r2SCAN+rVV10 predicts that Tl2SrPuS4 (space group P2/m) has a sizes of spin moments (with spin-orbit coupling, Pu) of 3.86 μB.
r²SCAN predicts that SrNi2Ir3 (space group P6/mmm) has a permittivity at 633 nm (ε1) of -8.2 and a permittivity at 633 nm (ε2) of 30.
HSE06 gives V3SeBr7 (space group Cm) a theoretical least direct gap of 2.07 eV.
r2SCAN+U predicts that YVW2O8 (space group P2/c) has a mean electron effective mass of 3.90 m_e.